{"formula": "Ti6RuZn5", "sg": "Cmmm", "xc": "r²SCAN", "bulk modulus B [GPa]": 139}
{"formula": "CaAuSn2", "sg": "Cmcm", "xc": "r²SCAN", "Fermi-level DOS including spin-orbit effects [per eV per atom]": 0.29}
{"formula": "ZrAuZn", "sg": "P-6m2", "xc": "r²SCAN", "real permittivity ε′ at 633 nm": -3.9, "Im(ε) at 633 nm": 22}
{"formula": "Na4P2Se6", "sg": "Cmce", "xc": "r²SCAN+rVV10", "energy separation between the two highest valence bands [eV]": 0.01}